Calculated properties

Calculations on tetragonal HfZrSi2O8 (I-4m2, no. 119) (+2% equibiaxial strain in (110), other strain components zero) with MACE-MPA-0 (machine-learned potential) yield an E_strain of 13.32 meV per atom and an avg. in-plane stress (+ = tension) of 9.189 GPa.

With MACE-MPA-0 (machine-learned potential), we obtain for rhombohedral FePd (R-3m, no. 166) (-3% equibiaxial strain in (0001), other strain components zero) an E_strain of 34.19 meV per atom and an avg. in-plane stress (+ = tension) of -14.05 GPa.

Calculations on trigonal TaWS2Se2 (P3m1, no. 156) (+1.5% isotropic strain within the (0001) plane) with r2SCAN+rVV10 yield an E_strain of 6.913 meV per atom and an avg. in-plane stress (+ = tension) of 3.648 GPa.

Calculations on monoclinic Co5PdNi (Cm, no. 8) (+2% equibiaxial strain in (001), other strain components zero) with DFT-PBE (remark: doubtful) yield an E_strain of 12.03 meV per atom.

With SevenNet-0 (machine-learned potential), we obtain for Zn3GaAlO6 (R3m) (+1.5% uniaxial strain along [0001]) an E_strain of 1.700 meV per atom and a longitudinal stress in uniaxial tension (+) or compression (−) of 3.255 GPa.

Calculations on monoclinic Sc5In2N7 (C2/m, no. 12) (-2.25% equibiaxial strain in (001), other strain components zero) with DFT-r2SCAN yield an E_strain of 21.03 meV per atom and an avg. in-plane stress (+ = tension) of -12.81 GPa.

With DFT-PBE, we obtain for tetragonal Pb3Ti2SnO9 (P4mm, no. 99) (-0.75% isotropic strain within the (001) plane) (remark: doubtful: it includes the strain energy of another functional's geometry) an E_strain of -3.411 meV per atom.

Calculations on trigonal Cu4InGa3O8 (P-3m1, no. 164) (shear strain of +0.75% between the [11-20] and [0001] directions) with CHGNet 0.3.0 (machine-learned potential) yield an E_strain of 0.033 meV per atom and a shearing stress (τ) of 0.113 GPa.

Calculations on zincblende AlP (F-43m, no. 216) (uniaxially strained by +0.8% along [110]) with DFT-PBEsol yield an E_strain of 0.489 meV per atom and a longitudinal stress in uniaxial tension (+) or compression (−) of 0.966 GPa.

With PBE+D3(BJ), we obtain for trigonal Zn2NCl (P3m1, no. 156) (+3% isotropic strain within the (0001) plane) an E_strain of 16.36 meV per atom and an avg. in-plane stress (+ = tension) of 5.030 GPa.

With DFT-PBE, we obtain for rhombohedral Li6TeO6 (R-3, no. 148) (+1.2% isotropic strain within the (0001) plane) an E_strain of 1.026 meV per atom and an avg. in-plane stress (+ = tension) of 1.633 GPa.

Calculations on tetragonal ReMoO6 (P4mm, no. 99) (uniaxially strained by +3% along [100]) with DFT-PBEsol (remark: doubtful) yield an E_strain of 8.022 meV per atom.

With PET-OMAD-S (machine-learned potential), we obtain for AlIn2Ga3N6 (Cm) (+1% uniaxial strain along [100]) an E_strain of 0.830 meV per atom and a longitudinal stress in uniaxial tension (+) or compression (−) of 2.127 GPa.

Calculations on orthorhombic Cu2NiSn (Amm2, no. 38) (uniaxially strained by +2.25% along [100]) with PET-OMAD-S (machine-learned potential) yield an E_strain of 2.888 meV per atom and a longitudinal stress in uniaxial tension (+) or compression (−) of 2.974 GPa.

With PET-OMat-S (machine-learned potential), we obtain for trigonal InGaP2 (P3m1, no. 156) (uniaxially strained by +2% along [11-20]) an E_strain of 2.707 meV per atom and a longitudinal stress in uniaxial tension (+) or compression (−) of 1.830 GPa.

Calculations on Hf3TiN4 (Pm-3m) (+0.5% uniaxial strain along [111]) with SevenNet-l3i5 (machine-learned potential) yield an E_strain of 0.232 meV per atom and a longitudinal stress in uniaxial tension (+) or compression (−) of 1.315 GPa.

Calculations on Ir2GeSi (P21) (+1.5% biaxial strain in the (001) plane) with PET-MAD-S 1.6 (machine-learned potential) yield an E_strain of 4.743 meV per atom and an avg. in-plane stress (+ = tension) of 3.467 GPa.

Calculations on orthorhombic Fe3CoNi (Fmm2, no. 42) (-3.6% equibiaxial strain in (100), other strain components zero) with MEAM (force field) yield an E_strain of 40.81 meV per atom and an avg. in-plane stress (+ = tension) of -17.25 GPa.

Calculations on trigonal In3Ga4AlSe8 (P3m1, no. 156) (uniaxially strained by -1% along [1-100]) with MACE-MPA-0+D3(BJ) (machine-learned potential) yield an E_strain of 0.565 meV per atom and a longitudinal stress in uniaxial tension (+) or compression (−) of -0.680 GPa.

With GFN1-xTB (tight binding), we obtain for rhombohedral Co4GeSi3 (R3, no. 146) (uniaxially strained by +2% along [1-100], zero transverse strain) an E_strain of 3.937 meV per atom and a longitudinal stress in uniaxial tension (+) or compression (−) of 5.234 GPa.

Calculations on NaLuS2 (R-3m) (+4.5% uniaxial strain along [1-100], other dimensions held) with PET-MAD-S 1.6+D3(BJ) (machine-learned potential) yield an E_strain of 15.46 meV per atom and a longitudinal stress in uniaxial tension (+) or compression (−) of 5.054 GPa.

With DFT (LDA), we obtain for orthorhombic PbGePBr (Pmn21, no. 31) (+2% isotropic strain within the (010) plane) an E_strain of 5.055 meV per atom and an avg. in-plane stress (+ = tension) of 1.643 GPa.

With DFT (LDA), we obtain for SnGeF8 (C2/m) (+2% uniaxial strain along [010]) an E_strain of 4.102 meV per atom and a longitudinal stress in uniaxial tension (+) or compression (−) of 5.573 GPa.

Calculations on rutile (TiO2) (uniaxially strained by +1% along [001]) with Buckingham (force field) yield an E_strain of 1.139 meV per atom and a longitudinal stress in uniaxial tension (+) or compression (−) of 3.599 GPa.